mBEEF run on ScKTe2 (space group R3m, #160) finished: theoretical band gap = 1.50 eV